[RPBE] Σ15 (5-12)[11-2] symmetric tilt grain boundary in fluorite CoSi2 (remark: not checked against measurements; may include another fault beside the boundary; a lower structure may exist): grain boundary energy = 1.176 J m-2
[DFT-PBEsol] [1-10] symmetric tilt boundary Σ11(332) in BCC tungsten (remark: the same calculation in r2SCAN missed its lab check): grain boundary energy = 2.447 J m-2
[DFT-PBEsol] Σ41 (910)[001] symmetric tilt grain boundary in fcc Al (remark: the same calculation in r2SCAN missed its lab check; may depend on the cell's size): grain boundary energy = 0.492 J m-2
[DFT (r2SCAN)] asymmetric 48.6° grain boundary (2 -5 0)/(-14 -1 8) (Σ87) in bcc Mo (remark: not checked against measurements): grain boundary energy = 2.3 J m-2
[DFT-PBEsol] Σ5 (210)[001] STGB in fcc Ir (remark: the same calculation in r2SCAN missed its lab check): grain boundary energy = 1.799 J m-2
[RPBE] asymmetric 43.1° grain boundary (3 -15 5)/(13 -9 3) (Σ37) in fcc Rh (remark: not checked against measurements): grain boundary energy = 1.46 J m-2
[DFT (r2SCAN)] the (31-43) twin boundary in WC-type TaN (remark: not checked against measurements; a lower structure may exist): grain boundary energy = 3.528 J m-2, grain boundary expansion (excess volume per unit area) = 0.68 Å
[DFT (r2SCAN)] the Σ65 (740)[001] symmetric tilt grain boundary in fcc Cu (remark: this method missed its lab check): grain boundary energy = 0.958 J m-2, V_exc per unit area = 0.29 Å
[hybrid DFT (HSE06)] the Σ29 (423)[11-2] symmetric tilt grain boundary in diamond-cubic Ge (remark: not checked against measurements; a lower structure may exist; may depend on the cell's size): grain boundary energy = 0.692 J m-2
[RPBE] Sigma-3 (112)[1-10] symmetric tilt grain boundary in face-centred cubic Au (remark: the same calculation in r2SCAN missed its lab check; sensitive to the k-points): grain boundary energy = 0.165 J m-2
[hybrid DFT (HSE06)] the Σ75 (7-51)[11-2] symmetric tilt grain boundary in diamond-cubic C (remark: not checked against measurements): grain boundary energy = 3.112 J m-2
[RPBE] the asymmetric 33.6° grain boundary (-2 -13 5)/(-3 -3 2) (Σ33) in bcc Nb (remark: not checked against measurements): grain boundary energy = 1.16 J m-2
[DFT (r2SCAN)] the Σ21 (541)[-111] symmetric tilt grain boundary in diamond-cubic Si (remark: not checked against measurements; may depend on the cell's size): grain boundary energy = 0.580 J m-2, grain boundary expansion (excess volume per unit area) = 0.02 Å
[DFT-PBEsol] Σ51 (117)[1-10] symmetric tilt grain boundary in rock-salt TiC (remark: not checked against measurements): grain boundary energy = 2.059 J m-2
[RPBE] (33-68) symmetric tilt boundary about the [1-100] axis in hexagonal close-packed Ru (remark: the same calculation in r2SCAN missed its lab check): grain boundary energy = 1.876 J m-2
[RPBE] Σ9 (114)[1-10] symmetric tilt grain boundary in CsCl-type NiAl (remark: not checked against measurements): grain boundary energy = 0.906 J m-2
[DFT (r2SCAN)] Σ5 (210)[001] symmetric tilt grain boundary in rock-salt HfN (remark: not checked against measurements): grain boundary energy = 1.779 J m-2, V_exc per unit area = 0.48 Å
[hybrid DFT (HSE06)] (-201) TB in β-Ga2O3 (remark: not checked against measurements): grain boundary energy = 0.254 J m-2
[RPBE] the asymmetric 48.9° grain boundary (1 -4 0)/(-10 -2 7) (Σ51) in CsCl-type RhAl (remark: not checked against measurements): grain boundary energy = 1.55 J m-2
[DFT-PBEsol] (21-32) TB in h.c.p. Re (remark: the same calculation in r2SCAN missed its lab check): grain boundary energy = 1.691 J m-2
[DFT-PBEsol] Σ5 (001) twist grain boundary in rock-salt TiN (remark: not checked against measurements): grain boundary energy = 2.429 J m-2
[RPBE] the (314) twin boundary in β-Sn (remark: the same calculation in r2SCAN missed its lab check; a lower structure may exist; may depend on the cell's size; sensitive to the k-points): grain boundary energy = 0.163 J m-2
[DFT (r2SCAN)] the Σ27 (115)[1-10] symmetric tilt grain boundary in CsCl-type IrAl (remark: not checked against measurements): grain boundary energy = 1.451 J m-2, V_exc per unit area = 0.46 Å
[DFT (r2SCAN)] asymmetric 46.8° grain boundary (1 -12 8)/(14 -3 2) (Σ19) in L12 Al3Sc (remark: not checked against measurements): grain boundary energy = 1.04 J m-2